RPBE gives a single copper adatom at an A-type step, with its square microfacet, on Pd(111) (remark: the slab's magnetism may be an artefact) an energy change for attachment to the step from the lower terrace, relative to the terrace site of -0.620 eV. DFT (PBEsol) gives a single gold adatom at an A-type step, with its square microfacet, on Re(0001) an energy change for attachment to the step from the lower terrace, relative to the terrace site of -0.755 eV. RPBE gives a single magnesium adatom at an A-type step, with its square microfacet, on Ir(111) an energy change for attachment to the step from the lower terrace, relative to the terrace site of -1.007 eV. RPBE gives one Al adatom at the triangular-microfaceted B step of the Mg(0001) surface (remark: the adatom is metastable, as it's lower once it enters or rearranges the surface) an energy change for attachment to the step from the lower terrace, relative to the terrace site of -0.871 eV. r2SCAN+rVV10 gives a single Sb adatom at an A step (with a square microfacet) of Os(0001) an energy change for attachment to the step from the lower terrace, relative to the terrace site of -1.264 eV. r2SCAN+rVV10 gives a single In adatom at a close-packed step of Ni(100) an energy change for attachment to the step from the lower terrace, relative to the terrace site of -0.370 eV. RPBE predicts that a stepped Ag(100) surface with a single Bi adatom at a close-packed step has an energy change for attachment to the step from the lower terrace, relative to the terrace site of -0.101 eV. r2SCAN+rVV10 gives a stepped V(110) surface with a single Fe adatom at a close-packed step (remark: the adatom is metastable, as it's lower once it enters or rearranges the surface; functionals disagree on its spin) an energy change for attachment to the step from the lower terrace, relative to the terrace site of -0.478 eV. r2SCAN+rVV10 predicts that a single Zn adatom at a close-packed step of fcc Co(100) has an energy change for attachment to the step from the lower terrace, relative to the terrace site of -0.611 eV. RPBE predicts that a stepped Ta(110) surface with a single Hf adatom at a close-packed step has an energy change for attachment to the step from the lower terrace, relative to the terrace site of -1.081 eV. r2SCAN+rVV10 gives one Pd adatom at the triangular-microfaceted B step of the Pt(111) surface (remark: the slab's magnetism may be an artefact) an energy change for attachment to the step from the lower terrace, relative to the terrace site of -0.702 eV. r2SCAN+rVV10 gives a single Ta adatom at a close-packed step of Cu(100) (remark: the adatom is metastable, as it's lower once it enters or rearranges the surface; functionals disagree on its spin) an energy change for attachment to the step from the lower terrace, relative to the terrace site of -0.848 eV.